Computed values

Sn3BaTe4 (Cmmm, No. 65)
functional: PBEsol
lowest Γ-point phonon frequency excluding acoustic modes (imaginary reported as negative): -43.86 cm^-1

HgAcO6I (P312, No. 149)
functional: SCAN+rVV10
V/N: 15.5 Å^3/atom